| Formula | Space group | System | Functional | Remark | Result | experiment |
|---|---|---|---|---|---|---|
| KYSn4S10 | C2/m | - | HSE06 | - | calculated band gap 2.38 eV | - |
| Ba₅SrAuScHf₂Ti₂O₁₈ | I4̄m2 | - | r2SCAN | - | density 7.18 g/cm³; energy above competing phases 19 meV/atom; cohesive energy 6.21 eV/atom | - |
| Ca₄P₂Te | I4̄2d | - | r2SCAN | - | volume 25.8 Å³ per atom | - |
| FeCoSb₂ | P3̄m1 | - | r2SCAN | - | energy of formation 0.01 eV per atom | - |
| Ru2VSb | Fm-3m | - | r2SCAN | - | bulk modulus 220 GPa | - |
| VRh | P4/mmm | - | r2SCAN | - | shear modulus 99 GPa; Young's modulus 264 GPa | - |
| Ni₄Pd₁₃Sn₃ | Imma | - | r2SCAN | the magnetic order is undecided | net moment 0.23 μB per atom | - |
| CoSbO₂(PO₄) | P1̄ | - | r2SCAN+U+rVV10 | - | net moment 0.00 μB per atom | - |
| AuScO | P4/nmm | - | r2SCAN+rVV10 | - | net moment 0.00 μB per atom | - |
| HfTi2Ni9 | P63/mmc | (10-12) surface, no spin | r2SCAN | - | surface energy 2.64 J/m² | - |
| Mn2GaC | P63/mmc | (10-12) surface | r2SCAN | - | work function 4.28 eV | - |
| NiFe₂O₄ (diiron nickel tetraoxide) | Imma | - | r2SCAN+U | - | shear modulus 73 GPa; Young's modulus 193 GPa | NiFe2O4 (Fd-3m): Young's modulus = 180 GPa; NiFe2O4 (trevorite, Fd-3m): shear modulus = 71.3 GPa (ultrasonic) |
| HfFe₄Ge₂ | P4₂/mnm | - | r2SCAN | - | density 9.30 g/cm³; energy above competing phases 97 meV/atom; cohesive energy 4.87 eV/atom; states at Fermi level 0.62 per eV per atom | - |
| Sr3BiMnFeSb2O12 | Cc | - | r2SCAN | - | density 6.51 g/cm³; energy above competing phases 45 meV/atom; cohesive energy 4.90 eV/atom | - |
| SrMg₂RuH₈ | P3̄m1 | - | r2SCAN | - | density 3.33 g/cm³; energy above competing phases -19 meV/atom; cohesive energy 3.02 eV/atom | - |
| CuZnVO₄ | I2₁2₁2₁ | - | r2SCAN+U+rVV10 | - | energy of formation -1.77 eV per atom | - |